Computed values

1. LBGO stillwellite (P3₁): r2SCAN powder d_eff 0.92 pm/V, d_max for E(2ω) ∥ E(ω) 1.34 pm/V, Miller's delta 0.062 pm/V